DFT results

formula, case, method, remark, result
superlattice of alternating (100) layers of anatase TiO₂ and SnO₂, "2 and 2 cation planes in turn, stress-free, space group Pmna, the ideal anatase cell's axes, single domain at 0 K and fixed strain", r²SCAN+rVV10 with PBEsol's Born charges and ε∞, this method missed its lab check, finite-field dielectric constant along the stacking direction between ±1 MV/cm 17.7; P(1 MV/cm) − P(0) normal to the layers 1.48 μC/cm²; dielectric energy density under a field of 1 MV/cm applied normal to the layers 0.74 J/cm³
alpha-aluminum(III) oxide, "C_Al–Ga_Al complex, charge 0, spin 1/2, about C1 symmetry, nucleus: Ga with 6 O at 1.79 to 2.23 Å, part of the defect, 3.18 Å from the atom with the most spin", DD-PBE0 on HSE06 geometries, this charge is never the stable one, N↑ − N↓ in the atom's Voronoi cell 0.008 electrons
Ge vacancy near the SiO₂/relaxed Si₀.₂₅Ge₀.₇₅(001) interface, "depth in Si₀.₂₅Ge₀.₇₅ = 3.3 Å relative to interface 2, first-shell neighbours 3×Ge, 1×Si", hybrid DFT (HSE06), one site in one model; one charge is only metastable; a nearby site is lower; a lower state of another sort isn't counted; this method missed its lab check, (+1/0) charge transition level above the VBM of Si₀.₂₅Ge₀.₇₅ -0.25 eV; (+1/0) charge transition level below the CBM of Si₀.₂₅Ge₀.₇₅ 1.08 eV; thermodynamic charge-state transition energy (+1/0) measured from the valence band top of amorphous SiO₂ 4.13 eV; depth of the (+1/0) defect level below the conduction band edge of amorphous SiO₂ 3.34 eV; (-2/-3) charge transition level above the VBM of Si₀.₂₅Ge₀.₇₅ 1.14 eV; (-2/-3) charge transition level below the CBM of Si₀.₂₅Ge₀.₇₅ -0.31 eV
amorphous 2:3:1 indium-gallium-zinc oxide, "Ga atom (neighbours O at 1.83, 1.86, 1.87 and 1.93 Å; nearest metal In at 2.90 Å), quenched structure 3, no defects", DFT (r2SCAN), not checked against measurements; a learned potential made the glass, "Ga 1s binding energy shift without final-state effects, relative to the Ga average in the defect-free film -0.14 eV"